Simulation summary

Calculations on an extra Sr atom in amorphous Si2N2O (charge +1, Fermi level at mid-gap, mean over cells' lowest sites) with r2SCAN (remark: not checked against measurements; a learned potential made the glass; charge or spin leaves the guest in some cells; the guest binds to a flaw of the glass in some cells) yield an E$_{sol}$ (ref. bulk Sr) of -1.72 eV and an insertion energy relative to an isolated Sr atom of -3.55 eV.
Calculations on an extra Ru atom in amorphous ZrSiO4 (charge +1, Fermi level at mid-gap, mean over cells' lowest sites) with r2SCAN+rVV10 on r2SCAN geometries (remark: not checked against measurements; a learned potential made the glass) yield an E$_{sol}$ (ref. bulk Ru) of 2.47 eV and an insertion energy relative to an isolated Ru atom of -4.20 eV.
Calculations on a Fe interstitial in HfC (space group #225) with RPBE on r2SCAN geometries (remark: not checked against measurements) yield a dissolution energy of Fe, referenced to bulk Fe of 5.95 eV.
With PBEsol on r2SCAN geometries, we obtain for interstitial Pd in CoSi2 (space group Fm-3m) (remark: not checked against measurements; it pushes an atom of Co off its site) a dissolution energy of Pd, referenced to bulk Pd of -0.23 eV.
Calculations on Nb on Rh's site in RhAl (space group Pm-3m) (rich limits set by the pure elements or spontaneous vacancies, ignoring other compounds) with r2SCAN (remark: not checked against measurements) yield a heat of solution of bulk niobium at the Rh-rich limit of 2.84 eV and a heat of solution of bulk niobium at the Al-rich limit of 1.06 eV.
With PBEsol on r2SCAN geometries, we obtain for a Cr dopant on a Zr site in ZrN (space group #225) (chemical-potential range limited by precipitation of the pure elements or by vacancies forming spontaneously, without other compounds as competing phases) (remark: not checked against measurements) a heat of solution of bulk chromium at the Zr-rich limit of 3.16 eV and a heat of solution of bulk chromium at the N-rich limit of 0.19 eV.
With RPBE on r2SCAN geometries, we obtain for a Ge dopant on a Ni site in Ni$_2$Al$_3$ (space group #164) (chemical-potential range limited by precipitation of the pure elements or by vacancies forming spontaneously, without other compounds as competing phases) (remark: not checked against measurements) a heat of solution of bulk germanium at the Ni-rich limit of 2.00 eV and a heat of solution of bulk germanium at the Al-rich limit of 0.52 eV.
With r2SCAN, we obtain for a vanadium dopant on a Zr site in ZrB$_2$ (space group #191) (chemical-potential range limited by precipitation of the pure elements or by vacancies forming spontaneously, without other compounds as competing phases) (remark: not checked against measurements; may not be converged with the cell's size) a heat of solution of bulk vanadium at the Zr-rich limit of 1.87 eV and a heat of solution of bulk vanadium at the B-rich limit of -1.33 eV.
Calculations on an Au interstitial in Ta$_2$C (space group #164) with optB86b-vdW on r2SCAN geometries (remark: not checked against measurements) yield a dissolution energy of Au, referenced to bulk Au of 6.61 eV.
Calculations on the bound Br–vacancy pair, with the vacancy on the Si site, in NiSi (space group #62) (Br coordination: 6 Ni + 2 Si, incl. E$_f$ of the Si vacancy, μ_Br from Br$_2$(g), μ_Si from elemental Si) with r2SCAN (remark: not checked against measurements) yield a solution energy without ZPE correction of 3.18 eV and a dissolution energy including zero-point vibrational energy of 3.20 eV.
Calculations on a Ti dopant on a Mo site in Mo$_3$Si (space group #223) with r2SCAN (remark: not checked against measurements) yield a heat of solution of titanium (references: bulk Ti and bulk Mo) of -0.94 eV.
Calculations on manganese interstitial in amorphous HfO$_2$ (net charge +1, Fermi energy at midgap, cell average over ground-state sites) with r2SCAN (remark: not checked against measurements; a learned potential made the glass; an electronic state is unsure; the glass settled further in some cells; charge or spin leaves the guest in some cells) yield an E$_{sol}$ (ref. bulk Mn) of 0.15 eV and an insertion energy relative to an isolated Mn atom of -3.08 eV.